reaction Ru(hfac)2(CO)2* → Ru(hfac)2(CO)* + CO* on Ru(0001) precovered with 5.0 O per nm², 1.59 nm² cell, hfac: hexafluoroacetylacetonate by rev-vdW-DF2 (remark: this method missed its lab check on clean surfaces' barriers) => reaction barrier measured from the adsorbed reactant 0.13 eV, E<sub>TS</sub>(covered) − E<sub>TS</sub>(clean), both relative to the gas phase 0.89 eV
Ir(CH<sub>2</sub>CHCH<sub>2</sub>)(CO)<sub>3</sub>* → Ir(CH<sub>2</sub>CHCH)(CO)<sub>3</sub>* + H* on Ir(111) already carrying 7.4 × 10¹⁴ O adatoms/cm², 1.61 nm² cell by optB88-vdW//rev-vdW-DF2 (remark: the same calculation in rev-vdW-DF2 missed its lab check on clean surfaces' barriers; a ligand is bound by another atom than usual; an adsorbed state may be short-lived; the barrier may be far too high, as the path may not begin at the reactant's lowest pose) => reaction barrier measured from the adsorbed reactant 1.44 eV
the reaction SiH4* → SiH3* + H* on Si-terminated tetragonal MoSi2(112) precovered with 4.0 PF3 per nm², 1.24 nm² cell by optB88-vdW//rev-vdW-DF2 (remark: the same calculation in rev-vdW-DF2 missed its lab check on clean surfaces' barriers; the surface itself rearranges; the layer rearranges into a lower form than its reference; an adsorbed state may be short-lived; the layer has a lower arrangement that the search missed; counts from the reactant's rearranged layer; the top may be too high, as its layer is in a higher form than the reactant's; the search may have missed a lower arrangement of the layer) => reaction barrier measured from the adsorbed reactant 0.98 eV
N<sub>2</sub>H<sub>4</sub>* → 2 NH<sub>2</sub>* on Br-precovered Mo(321) (6.3 Br/nm²), simulation cell of 1.11 nm² in the surface plane by optB88-vdW//rev-vdW-DF2 (remark: the same calculation in rev-vdW-DF2 missed its lab check on clean surfaces' barriers) => reaction barrier measured from the adsorbed reactant 0.52 eV, activation energy of the reverse reaction from the separately adsorbed products 3.27 eV, E<sub>TS</sub>(covered) − E<sub>TS</sub>(clean), both relative to the gas phase 0.71 eV
CH<sub>3</sub>Br(ads) → CH<sub>3</sub>(ads) + Br(ads) on Al-terminated D023-ZrAl<sub>3</sub>(110) by RPBE//rev-vdW-DF2 => reaction barrier measured from the adsorbed reactant 0.21 eV, saddle-point energy with respect to the gaseous reactant 0.18 eV
surface reaction NiI(ads) → Ni(ads) + I(ads) on Al-terminated NiAl(100) by optB88-vdW//rev-vdW-DF2 (remark: the same calculation in rev-vdW-DF2 missed its lab check) => reaction barrier measured from the adsorbed reactant 0.26 eV
reaction Ru(Me-amd)2(CO)2* → Ru(CH3NC(CH3)NCH2)(Me-amd)(CO)2* + H* on Al-terminated RuAl(100) precovered with 1.9 CH3CH(CH2)CH3 per nm², 1.61 nm² cell, Me-amd: N,N'-dimethylacetamidinate by r2SCAN+rVV10//rev-vdW-DF2 (remark: the same calculation in rev-vdW-DF2 missed its lab check on clean surfaces' barriers) => reaction barrier measured from the adsorbed reactant 1.22 eV
the reaction Rh(CH2CHCHCH2)(Cp)* → Rh(cyclo[CCHCHCHCH])(CH2CHCHCH2)* + H* on Rh(111) precovered with 5.7 NH per nm², 1.57 nm² cell by rev-vdW-DF2 (remark: this method missed its lab check on clean surfaces' barriers; an adsorbate's ring lies on the surface, and has nearly left its metal; an adsorbed state may be short-lived) => reaction barrier measured from the adsorbed reactant 0.44 eV
Si<sub>2</sub>Cl<sub>6</sub>* → SiCl<sub>2</sub>SiCl<sub>3</sub>* + Cl* elementary reaction on Si-terminated CoSi<sub>2</sub> ((111) facet) with an Cl precoverage of 8.1 per nm², 1.12 nm² cell by optB88-vdW//rev-vdW-DF2 (remark: the same calculation in rev-vdW-DF2 missed its lab check on clean surfaces' barriers; the surface itself rearranges; the saddle has no imaginary mode on a rigid slab; the layer rearranges into a higher form than its reference, and a lower one may exist; the saddle is mainly another motion than the bond's breaking) => reaction barrier measured from the adsorbed reactant 3.71 eV
the reaction CH3C(CH2)CH3* → CH3C(CH2)CH2* + H* on Hf/N-terminated HfN(100) by RPBE//rev-vdW-DF2 => reaction barrier measured from the adsorbed reactant 1.02 eV, saddle-point energy with respect to the gaseous reactant 0.99 eV
the reaction Cu(P(CH3)3)(Cp)* → Cu(cyclo[CCHCHCHCH])(P(CH3)3)* + H* on Al-terminated θ-CuAl2(001) precovered with 6.6 CH3 per nm², 1.83 nm² cell by RPBE//rev-vdW-DF2 (remark: the surface itself rearranges; the layer rearranges into a higher form than its reference, and a lower one may exist; the reactant is unbound in this method, so this means little) => reaction barrier measured from the adsorbed reactant 2.67 eV
step HCl* → Cl* + H* on the Al-terminated Al<sub>3</sub>Ti(110) surface with a Cl precoverage of 11.4 nm⁻², 1.4 nm² cell by r2SCAN+rVV10//rev-vdW-DF2 (remark: the same calculation in rev-vdW-DF2 missed its lab check on clean surfaces' barriers; the surface itself rearranges; the layer rearranges into a lower form than its reference; an adsorbed state may be short-lived; the layer has a lower arrangement that the search missed; counts from the reactant's rearranged layer; the top may be too high, as its layer is in a higher form than the reactant's; may include a further rebuilding of the surface) => reaction barrier measured from the adsorbed reactant 0.60 eV, activation energy of the reverse reaction from the separately adsorbed products 1.45 eV
AlH<sub>2</sub>(CH<sub>3</sub>)_ads → AlH(CH<sub>3</sub>)_ads + H_ads on aluminum-terminated Ni<sub>2</sub>Al<sub>3</sub>(10-11) by r2SCAN+rVV10//rev-vdW-DF2 (remark: the same calculation in rev-vdW-DF2 missed its lab check) => reaction barrier measured from the adsorbed reactant 0.36 eV, saddle-point energy with respect to the gaseous reactant -2.25 eV
CHOH(ads) → CH(ads) + OH(ads) on HfSi(210) (Si termination, cell axes b < c < a) by rev-vdW-DF2 (remark: this method missed its lab check) => reaction barrier measured from the adsorbed reactant 0.22 eV
the reaction AlCl2* → AlCl* + Cl* on Al/Cu-terminated η2-CuAl(001) (axes b < c < a) by rev-vdW-DF2 (remark: this method missed its lab check) => reaction barrier measured from the adsorbed reactant 0.42 eV
elementary step *PH → *H + *P on Pt(111) by rev-vdW-DF2 (remark: this method missed its lab check; the saddle is mainly another motion than the bond's breaking) => reaction barrier measured from the adsorbed reactant 0.52 eV
dissociation of Al(C<sub>2</sub>H<sub>5</sub>)<sub>3</sub>* into Al(C<sub>2</sub>H<sub>5</sub>)<sub>2</sub>* and C<sub>2</sub>H<sub>5</sub>* on the Al/Rh-terminated RhAl(110) surface precovered with 15.8 Rh atoms per nm², 1.01 nm² cell by RPBE//rev-vdW-DF2 (remark: an adsorbed state may be short-lived; it may split as it lands) => reaction barrier measured from the adsorbed reactant 0.07 eV
SiF<sub>4</sub>* → SiF<sub>3</sub>* + F* elementary reaction on Si-terminated Mo<sub>3</sub>Si ((110) facet) with an F precoverage of 14.8 per nm², 1.35 nm² cell by rev-vdW-DF2 (remark: this method missed its lab check on clean surfaces' barriers; the surface itself rearranges; the layer rearranges into a lower form than its reference; the layer has a lower arrangement that the search missed; the barrier may be too high, as the path starts above the reactants' lowest state; counts from the reactant's rearranged layer; the top may be too high, as its layer is in a higher form than the reactant's; may include a further rebuilding of the surface) => reaction barrier measured from the adsorbed reactant 2.58 eV
reaction Ni(CH2CHCH2)(Cp)* → Ni(CH2CHCH)(Cp)* + H* on Ni/Si-terminated NiSi(111) precovered with 7.8 Ni per nm², 1.16 nm² cell by RPBE//rev-vdW-DF2 (remark: an adsorbed state may be short-lived; the barrier may be far too high, as the path may not begin at the reactant's lowest pose) => reaction barrier measured from the adsorbed reactant 0.80 eV
SiCl<sub>4</sub>(ads) → SiCl<sub>3</sub>(ads) + Cl(ads) on Si-terminated PtSi(011), axes b < a < c, at an F precoverage of 5.1 nm⁻², 1.58 nm² cell by rev-vdW-DF2 (remark: this method missed its lab check on clean surfaces' barriers; the surface itself rearranges; the layer rearranges into a higher form than its reference, and a lower one may exist) => reaction barrier measured from the adsorbed reactant 1.94 eV, saddle-point energy with respect to the gaseous reactant 1.59 eV, E<sub>TS</sub>(covered) − E<sub>TS</sub>(clean), both relative to the gas phase 1.45 eV
decomposition of adsorbed Al(CH<sub>3</sub>)<sub>2</sub>Cl to adsorbed Al(CH<sub>3</sub>)<sub>2</sub> and adsorbed Cl on aluminum-terminated Al<sub>3</sub>Ta(110) with 17.2 preadsorbed aluminum atoms per square nanometer, 1.4 nm² cell by rev-vdW-DF2 (remark: this method missed its lab check on clean surfaces' barriers) => reaction barrier measured from the adsorbed reactant 0.18 eV, activation energy of the reverse reaction from the separately adsorbed products 0.20 eV, saddle-point energy with respect to the gaseous reactant -0.74 eV